First-principles data

1. Mn1 Po4 Sn1 Tl2 [I-42m]: r2SCAN+rVV10 maximum integrated spin magnetization within an atomic sphere 4.44 μB
2. F8 Mn2 Zr1 [C2/m]: r2SCAN+U maximum integrated spin magnetization within an atomic sphere 4.25 μB
3. Ti3Pd2Zn3 [Immm]: r2SCAN maximum integrated spin magnetization within an atomic sphere 0.83 μB
4. full-Heusler Co2HfGa: r2SCAN maximum integrated spin magnetization within an atomic sphere 1.21 μB
5. Mn1 Pd1 Si2 Y1 [I-4m2]: r2SCAN maximum integrated spin magnetization within an atomic sphere 3.54 μB
6. SrV(BO3)2 [P-1]: r2SCAN+U maximum integrated spin magnetization within an atomic sphere 0.81 μB
7. Ga1 Mo1 O6 Sn1 [P4_2nm]: r2SCAN+U maximum integrated spin magnetization within an atomic sphere 0.57 μB, average spin splitting in the highest 1 eV of occupied states 0.049 eV, splitting between spin-up and spin-down bands averaged over the bottom 1 eV of empty states 0.10 eV, energy of the lowest competing magnetic order relative to the lowest altermagnetic order 4.5 meV per magnetic atom
8. Ca1 Mo2 O4 [Fd-3m]: r2SCAN+U maximum integrated spin magnetization within an atomic sphere 1.77 μB, energy of the lowest competing magnetic order relative to the lowest altermagnetic order -0.6 meV per magnetic atom
9. Cr1 Ga2 [P4/mmm]: r2SCAN maximum integrated spin magnetization within an atomic sphere 2.68 μB
10. Br5 Cs1 In2 Mn1 [I4/mcm]: r2SCAN+U+rVV10 maximum integrated spin magnetization within an atomic sphere 4.40 μB
11. MgTiPt2 [P4/mmm]: r2SCAN maximum integrated spin magnetization within an atomic sphere 0.57 μB
12. La2CoPtN [P4/mmm]: r2SCAN maximum integrated spin magnetization within an atomic sphere 1.46 μB
13. Cs1 Hf1 Ni1 S3 [P-1]: r2SCAN maximum integrated spin magnetization within an atomic sphere 0.82 μB
14. KGdGeSe4 [P21]: r2SCAN+rVV10 maximum integrated spin magnetization within an atomic sphere 7.00 μB, average spin splitting in the highest 1 eV of occupied states 0.009 eV, splitting between spin-up and spin-down bands averaged over the bottom 1 eV of empty states 0.006 eV, energy of the lowest competing magnetic order relative to the lowest altermagnetic order 0.0 meV per magnetic atom
15. GdBi [Fm-3m]: r2SCAN+rVV10 maximum integrated spin magnetization within an atomic sphere 7.10 μB
16. Zn2V3O8 [R-3m]: r2SCAN+U maximum integrated spin magnetization within an atomic sphere 0.83 μB